Formula & Symmetry & System & Method & Phonon frequency at which cumulative κ_lat reaches 50% of the total [cm^-1] & Phonon frequency at which cumulative κ_lat reaches 90% of the total [cm^-1] \\
\hline
iridium bromide (IrBr3) & C2/m & at 300 K & r²SCAN+rVV10 & 39 & 90 \\
CaZnOS & P6_3mc & at 300 K & r²SCAN & 70 & 210 \\
Ge8Te7Se & R3m & at 300 K & r²SCAN+rVV10 & 45 & 97 \\
D022 VPd3 & - & at 300 K & r²SCAN & 85 & 165 \\